1. Ir in Fm-3m, #225, in compression along [110], other stresses relaxed: DFT (PBEsol) (remark: past the first instability in r2SCAN) σ<sub>true</sub> (compression positive) at compressive strain ε = 19% 197.0 GPa, σ<sub>true</sub> (compression positive) at compressive strain ε = 20% 208.2 GPa, σ<sub>true</sub> (compression positive) at compressive strain ε = 21% 231.9 GPa, σ<sub>true</sub> (compression positive) at compressive strain ε = 22% 262.6 GPa
2. Al in Fm-3m, in compression along [110], other stresses relaxed: DFT (PBEsol) (remark: past the first instability in r2SCAN) σ<sub>true</sub> (compression positive) at compressive strain ε = 14% 33.4 GPa, σ<sub>true</sub> (compression positive) at compressive strain ε = 16% 43.3 GPa, σ<sub>true</sub> (compression positive) at compressive strain ε = 18% 54.9 GPa, σ<sub>true</sub> (compression positive) at compressive strain ε = 20% 68.7 GPa, σ<sub>true</sub> (compression positive) at compressive strain ε = 22% 85.1 GPa, σ<sub>true</sub> (compression positive) at compressive strain ε = 24% 104.0 GPa
3. GaN in P63mc, wurtzite structure, in compression along [2-1-10], other stresses relaxed: RPBE (remark: past the first instability in r2SCAN) σ<sub>true</sub> (compression positive) at compressive strain ε = 16% 61.2 GPa, σ<sub>true</sub> (compression positive) at compressive strain ε = 18% 72.8 GPa, σ<sub>true</sub> (compression positive) at compressive strain ε = 20% 84.8 GPa, σ<sub>true</sub> (compression positive) at compressive strain ε = 22% 99.9 GPa, σ<sub>true</sub> (compression positive) at compressive strain ε = 24% 115.3 GPa, σ<sub>true</sub> (compression positive) at compressive strain ε = 26% 128.5 GPa
4. SiO<sub>2</sub> in P3<sub>1</sub>21, #152, α-quartz structure, in compression along [10-10], other stresses relaxed: RPBE σ<sub>true</sub> (compression positive) at compressive strain ε = 12% 10.9 GPa, σ<sub>true</sub> (compression positive) at compressive strain ε = 14% 13.2 GPa, σ<sub>true</sub> (compression positive) at compressive strain ε = 16% 15.6 GPa, σ<sub>true</sub> (compression positive) at compressive strain ε = 18% 18.0 GPa, σ<sub>true</sub> (compression positive) at compressive strain ε = 20% 20.5 GPa, σ<sub>true</sub> (compression positive) at compressive strain ε = 22% 22.5 GPa
5. Co in P6<sub>3</sub>/mmc, #194, in compression along [0001], other stresses relaxed: DFT (r2SCAN) σ<sub>true</sub> (compression positive) at compressive strain ε = 12% 44.2 GPa, σ<sub>true</sub> (compression positive) at compressive strain ε = 14% 45.9 GPa, σ<sub>true</sub> (compression positive) at compressive strain ε = 15% 45.0 GPa, σ<sub>true</sub> (compression positive) at compressive strain ε = 16% 41.8 GPa
6. Si<sub>3</sub>N<sub>4</sub> in P6<sub>3</sub>/m, #176, β-Si3N4-type structure, in compression along [10-10], other stresses relaxed: DFT (r2SCAN) σ<sub>true</sub> (compression positive) at compressive strain ε = 12% 31.5 GPa, σ<sub>true</sub> (compression positive) at compressive strain ε = 13% 31.0 GPa, σ<sub>true</sub> (compression positive) at compressive strain ε = 14% 26.7 GPa
7. MoSi2 in I4/mmm, C11b structure, in compression along [001], other stresses relaxed: DFT (PBEsol) (remark: past the first instability in r2SCAN) σ<sub>true</sub> (compression positive) at compressive strain ε = 30% 420.4 GPa
8. NiSi in Pnma, #62, MnP-type structure, axes b < a < c, in compression along [100], other stresses relaxed: DFT (r2SCAN) (remark: not well converged with the k-mesh, so an early peak may not be real) σ<sub>true</sub> (compression positive) at compressive strain ε = 0.8% 1.55 GPa, σ<sub>true</sub> (compression positive) at compressive strain ε = 2% 3.81 GPa, σ<sub>true</sub> (compression positive) at compressive strain ε = 4% 7.67 GPa, σ<sub>true</sub> (compression positive) at compressive strain ε = 6% 13.5 GPa, σ<sub>true</sub> (compression positive) at compressive strain ε = 8% 19.3 GPa, σ<sub>true</sub> (compression positive) at compressive strain ε = 10% 25.2 GPa
9. Cu in Fm-3m, #225, in compression along [110], other stresses relaxed: DFT (PBEsol) σ<sub>true</sub> (compression positive) at compressive strain ε = 0.8% 1.41 GPa, σ<sub>true</sub> (compression positive) at compressive strain ε = 2% 3.89 GPa, σ<sub>true</sub> (compression positive) at compressive strain ε = 4% 9.16 GPa, σ<sub>true</sub> (compression positive) at compressive strain ε = 6% 15.9 GPa
10. Ta in Im-3m, #229, in compression along [111], other stresses relaxed: RPBE (remark: past the first instability in r2SCAN) σ<sub>true</sub> (compression positive) at compressive strain ε = 22% 133.4 GPa, σ<sub>true</sub> (compression positive) at compressive strain ε = 24% 169.5 GPa, σ<sub>true</sub> (compression positive) at compressive strain ε = 26% 212.4 GPa, σ<sub>true</sub> (compression positive) at compressive strain ε = 28% 268.8 GPa, σ<sub>true</sub> (compression positive) at compressive strain ε = 30% 330.4 GPa
11. LiTaO3 in R3c, LiNbO3-type structure, in compression along [0001], other stresses relaxed: DFT (r2SCAN) (remark: past the first instability in r2SCAN) σ<sub>true</sub> (compression positive) at compressive strain ε = 26% 58.4 GPa, σ<sub>true</sub> (compression positive) at compressive strain ε = 28% 61.6 GPa, σ<sub>true</sub> (compression positive) at compressive strain ε = 28.5% 61.9 GPa, σ<sub>true</sub> (compression positive) at compressive strain ε = 29% 62.7 GPa, σ<sub>true</sub> (compression positive) at compressive strain ε = 29.5% 63.3 GPa, σ<sub>true</sub> (compression positive) at compressive strain ε = 30% 64.6 GPa